At the r2SCAN level, a L12 Pd₃Y(111) slab in Pm3̄m (film thickness 4.7 Å) shows a mean distance to the nearest neighbour of 2.801 Å, a distance between the film's outermost nuclei of 2.440 Å and a shortest distance between two atoms of 2.785 Å.
At the MACE-MPA-0 (machine-learned potential) level, AlGaBAs₃ in Imm2 (remark: without LO-TO splitting) shows a highest zone-center phonon frequency of 418 cm-1.
According to HSE06, the (010) surface of Pb3S2Se in P21/m (12.0 Å film) has a computed smallest direct gap of 1.838 eV.
According to optB88-vdW, Zn₅MgSe₂Te₄ in P3m1 has a computed widest gap near the Fermi level of 0.664 eV and a computed gap between filled and empty levels of 0.664 eV.
According to HSE06, neutral V_In (site 2 of 4) in Ga₃In₄BP₈ in P2 (calculated in a cell of 32 atoms) (remark: doubtful: the moment doesn't fit the electron count, so bands are partly filled on this k-mesh) has a computed gap between filled and empty levels of 0.000 eV, a net spin moment of the cell of 2 μB and a largest spin moment on one atom of 0.354 μB.
According to LDA, a neutral Sr vacancy (next to 4 Sn and 12 Zn) in Sr2Zn5Sn3 in P4mm (30-atom cell) has a density of states within about 0.4 eV of the Fermi level of 0.323 states/eV per atom.
According to r2SCAN, a La₂LiSbO₆(010) slab in P2₁/c (film thickness 11.5 Å) has an ionization energy of 6.0 eV.
At the HSE06 level, a (101)-oriented film of CoCaSb₂ (approximately 8 Å thick, indexed in the ordered unit cell, with Sn on the outermost Sb sites) shows a density of states within about 0.2 eV of the Fermi level of 0.229 states/eV per atom.
According to HSE06, a GaIrYLa(010) slab in Amm2 (film thickness 4.2 Å) (remark: doubtful: it includes the strain energy of another functional's geometry) has a surface energy of 0.8 J/m2.
According to PBEsol+DMFT, the (110) surface of MnRhNiGa in F-43m (4.2 Å film) has a largest lasting moment of a d shell in the paramagnet of 4.030 μB and a largest instantaneous moment of a d shell of 4.111 μB.
At the HSE06 level, a neutral Ni vacancy (next to 3 Mo, 2 Ni and 5 Si) in MoNi2Si3 in Pmc21 (24-atom cell, from the pure elements) (remark: doubtful: it includes the strain energy of another functional's geometry) shows a formation energy of 2.3 eV.
At the r2SCAN level, HgCdAs₄ in F222 shows a volume of 26 Å³/atom.